Calculated properties

HSE06 on r2SCAN geometries gives an In atom (with a share of the trapped electrons; neighbours O at 2.19, 2.20, 2.40 and 2.43 Å; nearest metal Zn at 2.85 Å; 1.94 Å from the defect) at an O vacancy (charge 0; the missing O was bonded to 1 In and 3 Zn; nearest metals Zn at 1.5 Å, In at 1.9 Å, Zn at 2.3 Å, Zn at 2.5 Å and Zn at 3.7 Å) in non-crystalline In–Ga–Zn oxide with [In]:[Ga]:[Zn] = 2:1:2 (remark: such values missed their lab check, which had only other elements; a learned potential made the glass) a quadrupole coupling C_Q of ¹¹⁵In of -304 MHz and a field-gradient asymmetry η of 0.50.
r²SCAN predicts that an In atom (bonded to 6 O; 3.56 Å from the defect) at an O vacancy with one H 2.3 Å away (charge +1; as H on metal; the missing O was bonded to 1 In, 1 Ga and 2 Zn; the metals nearest to the vacant site are Ga at 2.0 Å, Zn at 2.2 Å, Zn at 2.4 Å, In at 3.0 Å and Ga at 3.1 Å) in a-InGaZnO₄ (remark: such values missed their lab check, which had only other elements; a learned potential made the glass) has a quadrupole coupling C_Q of ¹¹⁵In of -104 MHz and a field-gradient asymmetry η of 0.58.
LAK on r2SCAN geometries gives an In atom (bonded to 5 O; 3.81 Å from the defect) at an O vacancy holding two H (charge +2; as one H on metal and a hydroxyl; the missing O was bonded to 2 In and 1 Ga; nearest metals Ga at 1.8 Å, In at 2.3 Å, In at 2.4 Å, Zn at 3.4 Å and Zn at 3.7 Å) in non-crystalline In–Ga–Zn oxide with [In]:[Ga]:[Zn] = 5:1:6 (remark: such values missed their lab check, which had only other elements; a learned potential made the glass) a quadrupole coupling C_Q of ¹¹⁵In of 319 MHz.
LAK on r2SCAN geometries predicts that an In atom (with a share of the trapped electrons; neighbours O at 2.17, 2.27, 2.27 and 2.40 Å; H at 1.91 Å; nearest metal Ga at 2.82 Å; 1.77 Å from the defect) at an O vacancy holding one H (charge -1; as H on metal; the missing O was bonded to 1 In, 1 Ga and 1 Zn; nearest metals In at 1.8 Å, Zn at 2.1 Å, Ga at 2.3 Å, In at 3.2 Å and In at 3.3 Å) in non-crystalline In–Ga–Zn oxide with [In]:[Ga]:[Zn] = 2:3:1 (remark: such values missed their lab check, which had only other elements; a learned potential made the glass; it may ionize in a larger cell; metals trap two of the electrons, and in HSE06 such forms are almost never as stable as charge +1; includes a lasting rearrangement of the glass) has a quadrupole coupling C_Q of ¹¹⁵In of 282 MHz and a field-gradient asymmetry η of 0.34.